crystal  space group  functional  formation energy per atom [eV atom⁻¹]  measured
YNiTiS5  Cm  r2SCAN+rVV10  -1.4  -
SrPtAs2O5  Pnma  r2SCAN meta-GGA  -1.8  -
CuZnNiO3  P-1  r2SCAN+U  -1.2  -
WMoRe4C4  P-6m2  r2SCAN meta-GGA  -0.1  -
BaIrP  P213  r2SCAN meta-GGA  -1.1  -
ScAg3Sb2  Amm2  r2SCAN+rVV10  -0.3  -
Gd4O5  Immm  r2SCAN meta-GGA  -3.3  -
zirconium tetrabromide  P2/c  r2SCAN+rVV10  -1.6  ZrBr4 (cubic, Pa-3): formation enthalpy = -760 kJ/mol
Ag2AlBO4  P-1  r2SCAN meta-GGA  -1.9  -
BaTiS3  Cmc21  r2SCANh  -2.0  -
Cu2SnTaTe5  P1  r2SCAN+rVV10  -0.2  -
Zr6Si  Fmmm  r2SCAN meta-GGA  -0.3  -
Cr2GeO5  Cmcm  r2SCAN+U  -2.1  -
BiMg2Se3F  P21/c  r2SCAN+rVV10  -1.6  -
MgVCrCuZnSn  Cmcm  r2SCAN meta-GGA  0.0  -
K5BaNb6O18  Immm  r2SCAN meta-GGA  -2.8  -